Compound	Symmetry	Functional	Real part of the dielectric function at 633 nm	ε_2 at 633 nm
BaRhIn	P213	r²SCAN	-3.5	15